Calculated properties

According to the study of a defect (r²SCAN, against HSE06's band edges), an O vacancy in cubic double perovskite WMgBa2O6 has a defect formation enthalpy at mid-gap EF under the growth conditions most favourable to the defect of -0.82 eV.